NiAg$_2$Cu$_2$Al$_5$ intermetallic [Cm]
functional: optB86b-vdW
remark: doubtful: it includes the strain energy of another functional's geometry
E$_f$: -0.21 eV/atom

Pt5Sn [C2/m], (100) surface, 16.7 Å film
functional: r²SCAN
average nearest-neighbour interatomic distance: 2.721 angstrom
slab thickness between the outermost nuclei: 15.08 angstrom
smallest interatomic separation: 2.671 angstrom

Sc$_3$In$_5$ intermetallic [Cmmm], point defect $\mathrm{Ga_{In}}$ (site 3 of 3), 1 out of 20
functional: HSE12s
DOS within ~0.4 eV of E$_F$: 0.472 states/eV per atom

NbCo$_9$Al$_2$ intermetallic [P4/mmm]
functional: r²SCAN
DOS within ~0.4 eV of E$_F$: 0.795 states/eV per atom
spin polarisation near the Fermi level: -69.70 %
maximum site-projected spin moment: 1.594 μ_B